Computed values

Task: estimate the r2SCAN+rVV10 result for CrNi5Zn4 [P4/mmm].
Answer: N(E) within ~0.2 eV of EF 0.536 states/eV per atom